{"compound": "MoP2S", "space_group": "P-1", "system": "(001) surface", "method": "DFT-r2SCAN", "surface energy [J/m²]": 0.4}
{"compound": "As1 O5 P1(011)", "space_group": "C2/c, monoclinic", "method": "r2SCAN+rVV10", "surface energy [J/m²]": 1.1}
{"compound": "Co5 Ti1(111)", "space_group": "P4/mmm, tetragonal", "method": "DFT-r2SCAN", "surface energy [J/m²]": 2.7}
{"compound": "Be4 Se5 Zn1(310)", "space_group": "Cmc21, orthorhombic", "method": "r2SCAN+rVV10", "surface energy [J/m²]": 0.6}